Calculated properties

rev-vdW-DF2//r2SCAN+rVV10 run on Ta(NtBu)(NEt2)3 adsorbed on Si(100)-(2×1), with one F on each dimer atom, coverage 0.42 per nm², reacted: TaC16H39N4F (with F from the surface, on Si) (remark: not checked against measurements; other products may be lower) finished: adsorption energy with surface reaction, referenced to the gas-phase molecule (exothermic negative) = -1.25 eV
PBEsol ΔSCF on r2SCAN+rVV10 geometries run on clean Co(0001) surface, surface Co atom (bonded to 9 Co, and to 2 C of the adsorbate; 0.3 Å above the adsorbate-free surface's top heavy atom) beside the adsorbed product of the step W(CO)5* → W(CO)4* + CO* (earlier: W(CO)6 dissociates at its bond to CO), coverage 1.19 per nm² (remark: its lab check passed, but had no case like this; its calibration, in a metal, may not carry over; the product may have lower forms; about the mean of a spin-split line) finished: Co 2p3/2 binding energy (referenced to the Fermi level, calibrated to one measured line) = 778.69 eV
r2SCAN run on V_O near the orthorhombic HfO₂(100)/amorphous SiO₂ interface, 5.0 Å into the amorphous SiO2 from interface 1, total charge 0, reaction: Si-Si + a free H atom → Si• + H-Si, or a bridge of H (remark: one path at one site in one model; an end point may not be fully relaxed; may include a change elsewhere in the stack; the start is hardly a minimum; not checked against measurements) finished: forward reaction barrier = 0.00 eV, energy of reaction (final minus initial state) = -1.44 eV
harmonic transition-state theory on r2SCAN+rVV10//rev-vdW-DF2 run on reaction H2* → 2 H* on Al-terminated γ-TiAl(110) precovered with 7.3 I per nm², 1.37 nm² cell (remark: the same calculation in rev-vdW-DF2 missed its lab check on clean surfaces' barriers; the surface itself rearranges; counts from the reactant's rearranged layer; the search may have missed a lower arrangement of the layer; may include a further rebuilding of the surface; the saddle is mainly another motion than the bond's breaking; the slab's lower magnetic state isn't used) finished: log₁₀ of the reaction probability per gas-surface collision at 300 °C, without blocking by the layer = -8.4